Calculated properties

compound  symmetry  case  method  remark  result
wurtzite aluminum nitride  P6_3mc  vanadium-for-aluminum substitution, charge-state-specific ground-state geometry  DFT-r2SCAN  not checked against measurements  (0/+) defect level above the top of the valence band 2.00 eV; rate of change with pressure of ET − EV for the (+1/0) level 11 meV/GPa; ∂(E_CBM − ε(+1/0))/∂P 31 meV/GPa
magnesium aluminate spinel  -  beryllium-for-magnesium substitution  DD-RSH-CAM  the host's gap may be too wide  (0/+) defect level above the top of the valence band 2.09 eV; donor ionization energy (0/+) 7.15 eV